## substitutional W at the Co site 1.9 Å below the Co/Si-terminated CoSi2(110) surface
BEEF-vdW on rescaled rev-vdW-DF2 geometries results
remark: the same calculation in rev-vdW-DF2 missed its lab check on pure metals
substitution energy (W taken from solid W, Co returned to ferromagnetic solid Co): 2.47 eV

## the aqueous oxidation of the Ge-Si bond of GeH2(OH)-SiH3 (a cluster model of SiGe) by HO2⁻, 3 further explicit waters, etchant at 1 mol/L, multistep oxidation
ωB97M-V/C-PCM//B3LYP-D4 results
remark: this method missed its lab check; ωB97M-V's barriers for Ge and SiGe are far above those from measured etch rates
Gibbs energy barrier at 25 °C (largest rise from the reactants or any minimum reached first): 22.6 kJ/mol
log10 of the Eyring rate per bond in s⁻¹ (25 °C, 1 mol/L of etchant): 8.8

## (0001) surface of β-Si3N4 with NH2 and NH coverages of 6.0 and 6.0 nm⁻², surface N atom (bonded to 2 Si, and to Zn of the adsorbate; 1.4 Å below the adsorbate-free surface's top heavy atom) beside the adsorbed product of the step N-H* + ZnEt2 → N-ZnEt* + C2H6, at a coverage of 0.67/nm²
PBEsol ΔSCF on r2SCAN+rVV10 geometries results
remark: its lab check passed, but had no case like this; the product may have lower forms
core-level N 1s binding energy (from the vacuum level of the adsorbate-free surface, calibrated to one measured line): 399.96 eV
core-level N 1s binding-energy shift (relative to the substrate's own line): -0.59 eV

## (0001)-oriented Ru surface carrying 25% of a monolayer of O in hcp hollows with 2×2 ordering, reaction ZnEt2 → ZnEt* + Et* (dissociative adsorption), surface cell area 1.01 nm²
rev-vdW-DF2//r2SCAN+rVV10 results
remark: not checked against measurements; crowded by its periodic images
adsorption energy before reaction (negative if bound): -1.12 eV

## a-InGaZnO (In:Ga:Zn = 1:4:1), Zn atom (bonded to 4 O; 3.91 Å from the defect) at an O vacancy (charge 0; the missing O was bonded to 3 Ga; nearest metals Ga at 1.5 Å, Ga at 1.7 Å, Ga at 2.3 Å, Ga at 3.1 Å and Zn at 3.1 Å)
HSE06 on r2SCAN geometries results
remark: such values missed their lab check; a learned potential made the glass
quadrupole coupling C_Q of ⁶⁷Zn: 45.3 MHz

## near-interface interstitial H atom in the Al2O3-on-Al0.25Ga0.75N(0001) stack, 5.0 Å into the Al0.25Ga0.75N from interface 2, the N face, (000-1), of Al0.25Ga0.75N against Al2O3, bonded to 1 Ga + 1 N at charge +1, bonded to 1 Al + 2 Ga at charge -1
TASK results
remark: one site in one model; the same calculation in HSE06 missed its lab check
effective correlation energy U (charge 0): -1.82 eV

## gas-phase dissociative electron attachment e⁻ + Co(MeCp)H → Co(MeCp) + H⁻
r2SCAN-D4//ωB97X-D3(BJ) results
remark: not checked against measurements
thermochemical threshold energy at 0 K: 2.40 eV

## amorphous HfO2 film surface with an areal OH density of 6.7/nm², tetrakis(dimethylamido)hafnium adsorbed on a full inhibitor layer of hexanethiol (bound by HexSH + OH* → C6H13S* + H2O; 4.2 per nm²), 1.19 nm² surface unit cell
rev-vdW-DF2//r2SCAN+rVV10 results
remark: not checked against measurements; one patch of a glass that a learned potential made
molecular adsorption energy (negative if bound): -0.63 eV

## cubic tungsten (No. 229), off-center O on the W site
r²SCAN results
remark: not checked against measurements
formation energy relative to that of O's most stable site: 0.30 eV

## Al2O3 in non-crystalline form, one Ne atom, transition state at the bottleneck of one cell, ring of 5 Al and 5 O atoms, centered 1.82 Å from the nearest atom of the unperturbed glass, shortest Ne–Al distance 2.01 Å
r2SCAN+rVV10 results
remark: a learned potential made the glass
Bader charge of Ne: -0.08 e
largest displacement of an atom of the glass: 0.43 Å
strain energy of the glass: 0.76 eV

## wurtzite AlN co-doped with Zn (8.33% of cation sites) and Si (8.33% of cation sites), (0001) film, biaxial strain ε = +1%, one quasi-random cation arrangement in an Al40Zn4Si4N48 cell
r2SCAN+rVV10 results
volume per cation site: 21.06 Å³
c/a ratio: 1.584
mean internal parameter u: 0.3834
mean in-plane stress (positive if tensile): 4.5 GPa

## gaseous TiH4⁺, doublet, rearranged, cation of: titanium tetrahydride
ωB97X-D3(BJ) results
Hirshfeld charge on the Ti atom: 0.81 e
Hirshfeld charge on each H atom: 0.05 e
Hirshfeld spin population on the Ti atom: 1.03
Hirshfeld spin population on each H atom: 0.00

## tetragonal dimolybdenum nitride (No. 141), interstitial Co atom
RPBE on r2SCAN geometries results
remark: not checked against measurements; the host's order may not be its lowest; the perfect host can distort, which makes this less sure; the ideal crystal is unstable in this method; a lower, rearranged form of the interstitial may be missing
solution energy (against bulk Co): 2.48 eV

## zinc-blende SiGe, defect pair of an interstitial H atom and a C dopant on a Si site, an ordered alloy, charge 0, spin 1/2, about C3v symmetry, nucleus: Ge with 1 H at 2.16 Å and 3 Si at 2.35 Å, with the most spin
DD-PBE0 on HSE06 geometries results
net spin on the atom (in its Voronoi cell): 0.384 electrons

## gas-phase reaction CH3CH2OH + Si(O)(OSiH3)3 → CH2CH2OH + Si(OH)(OSiH3)3, second reactant: a molecular model of a non-bridging oxygen, which is an Si-O radical; surface modeled: silica
PW6B95-D3(BJ)//ωB97X-D3(BJ) results
remark: not checked against measurements
activation enthalpy at 298 K (from separated reactants, doublet path): -32.1 kJ/mol

## tetragonal LaOs2Si2 (No. 139), DFT-r2SCAN optimised crystal structure
r2SCAN+SOC + Boltzmann transport with a constant mean free path results
remark: not checked against measurements
transverse orbital magnetoresistance Δρ/ρ (averaged over three axes, with field times mean free path at 100 T nm): 0.45 %
transverse orbital magnetoresistance Δρ/ρ (averaged over three axes, with field times mean free path at 1000 T nm): 18 %
longitudinal orbital magnetoresistance Δρ/ρ (averaged over three axes, with field times mean free path at 100 T nm): 0.091 %
longitudinal orbital magnetoresistance Δρ/ρ (averaged over three axes, with field times mean free path at 1000 T nm): 2.3 %

## the aqueous cleavage of the Ge-Si bond of Ge(SiH3)(OH)2-SiH3 (a cluster model of SiGe) by F⁻ with NH4⁺, 3 further explicit waters, etchant at 1 mol/L, its parts already together, associative path
ωB97M-V/C-PCM//B3LYP-D4 results
remark: this method missed its lab check
Gibbs energy of the reactant complex relative to the separated reactants (25 °C): 12.3 kJ/mol
Gibbs energy of the first transition state relative to the separated reactants (Ge-F forms, 25 °C): 36.1 kJ/mol
Gibbs energy of the first intermediate relative to the separated reactants (adduct, 25 °C): 20.0 kJ/mol
Gibbs energy of the second transition state relative to the separated reactants (Ge-Si breaks, 25 °C): 119.4 kJ/mol
Gibbs energy of the second intermediate relative to the separated reactants (with the bond broken and a new group on the center, 25 °C): 118.1 kJ/mol
Gibbs energy of the third transition state relative to the separated reactants (2 H transfers, 25 °C): 129.7 kJ/mol

## gaseous ScCl3(NH3)⁺, doublet, cation of: amminetrichloroscandium
ωB97X-D3(BJ) results
highest Hirshfeld spin population on one Cl atom: 0.50
Hirshfeld spin population on the ammine ligand: 0.00

## amorphous oxide of In and Zn in the atomic ratio 5:1, O atom (bonded to 3 In and 1 Zn at 2.00 to 2.29 Å), defect-free quenched configuration #1
LAK on r2SCAN geometries results
remark: such values missed their lab check; a learned potential made the glass
quadrupole coupling C_Q of ¹⁷O: -2.16 MHz

## pseudomorphically strained Zr thin film on an adsorbate-free TiC(100) substrate
r2SCAN+rVV10 results
remark: this method missed its lab check on wetting
energy per atom to add monolayer 1 from the unstrained bulk metal (negative if it wets): -0.12 eV
energy per atom to add monolayer 2 from the unstrained bulk metal: -0.09 eV
energy per atom to add monolayer 3 from the unstrained bulk metal: 0.09 eV
change in surface energy from the first monolayer, against the bulk metal: -0.20 J/m²
binding energy per atom of the first monolayer against free atoms (positive if bound): 6.07 eV

## gas-phase dissociative electron attachment e⁻ + YMe2(OH) → YMe(OH)⁻ + CH3
CCSD(T)//ωB97X-D3(BJ) results
remark: not checked against measurements
thermochemical threshold energy at 0 K: 1.74 eV

## OH-terminated SiO2(101) (α-cristobalite, single silanols, 4.9 OH nm⁻²), etch step (*O)2SiF2 + H2O(g) + H2O(g) → (*O)SiF2(OH) + *OH + H2O(g) (H2O breaking the Si-O back bond, with a second H2O as the proton's relay; once the site has reacted with 1 HF), 1.63 nm² supercell
r2SCAN+rVV10 results
length of the new Si-O bond in the product: 1.60 Å
length of the new O-H bond in the product: 0.96 Å

## gas-phase reaction Hf(CH3O)(MeCp)2(CH3) + Si(NH2)4 → Hf(NHSi(NH2)3)(CH3O)(MeCp)(CH3) + MeCpH, second reactant: a molecular model of an amino group; surface modeled: silicon nitride; MeCpH: 1-methylcyclopentadiene
r2SCAN-D4//ωB97X-D3(BJ) results
remark: not checked against measurements; another of the model's groups binds in the highest saddle, which may lie too low
activation enthalpy at 298 K (from separated reactants, singlet path): 67.7 kJ/mol

## 4-atom Mo cluster on the bare, p(2×2)-reconstructed Si(100) surface with buckled dimers, lowest-energy isomer identified, without surface reaction
r2SCAN+rVV10 results
remark: this method missed its lab check; an atom lies within the surface; may include a change of the surface itself; a much lower form may have been missed; rests on an intact structure that is metastable against reacting with the surface
energy to detach one atom as an isolated adatom: 1.29 eV

## the aqueous cleavage of the Ge-N bond of Ge(OH)3-NH2 (a cluster model of the oxidised surface of a nitride of Ge) by H3PO4, 3 further explicit waters, etchant at 1 mol/L, associative path
ωB97M-V/C-PCM//B3LYP-D4 results
remark: this method missed its lab check; the change with temperature is unreliable
log10 of the Eyring rate per bond in s⁻¹ (80 °C, 1 mol/L of etchant): 7.4
log10 of the Eyring rate per bond in s⁻¹ (160 °C, 1 mol/L of etchant): 8.5

## Al_Ni at the (101) twin boundary of MnP-type NiSi, one solute per 1.01 nm² of boundary area
PBEsol results
remark: not checked against measurements; the solute relaxes over 1 Å off that site
segregation energy from a substitutional site in bulk NiSi (negative if bound) (most stable site): -1.71 eV

## V_O in an m-HfO2(010) stack with Mo(110) electrodes on both sides and 5.6 excess O/nm², in the m-HfO2 dielectric, 4.3 Å from the terminating plane of the electrode at interface 2, first shell of 4 Hf, density per area 9.4×10¹³ cm⁻²
LAK results
remark: one site in one model; only metastable here; only its sign was checked against measurements
shift of the electron barrier (positive if the effective work function rises): 0.00 eV

## the gas-phase reaction MoO2Br2 + Si(OH)(NH2)3 → MoO(OSi(NH2)3)(OH)Br2, second reactant: a molecular model of a silanol on nitride; surface modeled: silicon nitride
transition-state theory with Eckart tunneling on PBE0-D3(BJ)//ωB97X-D3(BJ) results
remark: not checked against measurements; another of the model's groups binds in the highest saddle, which may lie too low; part of the path wasn't followed, so the barrier may be higher
log10 of the rate constant in cm³ molecule⁻¹ s⁻¹ (100 °C, high-pressure limit): -18.4
log10 of the rate constant in cm³ molecule⁻¹ s⁻¹ (200 °C, high-pressure limit): -18.2
log10 of the rate constant in cm³ molecule⁻¹ s⁻¹ (300 °C, high-pressure limit): -18.0
log10 of the rate constant in cm³ molecule⁻¹ s⁻¹ (400 °C, high-pressure limit): -17.8

## CH3C(CH3)NCHC adsorbed on Si-terminated NiSi2(111)
rev-vdW-DF2 results
remark: this method missed its lab check
formation energy (against CH4(g), NH3(g) and H2(g)): 5.76 eV

## isolated neutral H–Ru diatomic system, for the lowest-energy unrestricted determinant found
scalar-relativistic ωB97M-V results
remark: unlike r2SCAN's
net number of unpaired spins (0.25 Å apart): 1

## an isolated pair of neutral Tc and I atoms, lowest electronic state found
scalar-relativistic r2SCAN results
highest occupied orbital energy (0.8 Å apart): -4.29 eV
highest occupied orbital energy (0.9 Å apart): -3.78 eV
highest occupied orbital energy (1 Å apart): -4.31 eV
highest occupied orbital energy (1.1 Å apart): -4.19 eV
highest occupied orbital energy (1.2 Å apart): -4.72 eV
highest occupied orbital energy (1.3 Å apart): -4.33 eV

## polar orthorhombic (Pca21) Hf0.5Zr0.5O2 with La on 6.25% of the cation sites and compensating vacancies on 1.56% of the O sites, (111) film at -1% biaxial strain, one quasi-random Hf15Zr15La2O63 cell, uniform polarization reversal through the tetragonal structure
r2SCAN+rVV10 results
remark: the tetragonal structure is distorted
volume per cation site (at the transition state): 34.05 Å³
calculated band gap (at the transition state): 4.02 eV